Computed values

HSE06 hybrid DFT run on GaAlN2, (010)-oriented film, roughly 8 Å in thickness, outermost Ga sites occupied by In finished: ionization energy = 4.23 eV
GAM run on V4Co5 (I4/mmm), (110) surface, 10.7 Å film finished: calculated band gap = 0.00 eV
PET-OMat-S (machine-learned potential) run on Hf4Fe4Ir2Rh2Al3In (Fmm2) finished: formation energy = -0.64 eV per atom
r2SCAN meta-GGA run on ScCuZnAl (F-43m), neutral Sc-on-Zn antisite, 32-atom cell finished: mean outward shift of the defect site's first shell of neighbours = 0.088 Å, largest shift of a host atom = 0.107 Å
HSE06 hybrid DFT run on Cd5HgSe6 (P31m) finished: volume = 29.1 Å³ per atom
PET-OMat-S (machine-learned potential) run on Cu3Zn (I4/mmm), Ni(Cu) (site 2 of 2), 1-in-24 replacement finished: substitution energy = -0.15 eV
HSE12s run on CsCeCdSe3 (Cmcm) (remark: doubtful) finished: calculated widest gap near the Fermi level = 3.141 eV, calculated gap between filled and empty levels = 3.141 eV; vs measured: band gap = 2.4 eV (orthorhombic)
WC run on (10-10) W2Co3Ni3 surface (R32), 7.7 Å thick layer (remark: doubtful: it includes the strain energy of another functional's geometry) finished: surface energy = 3.30 J/m²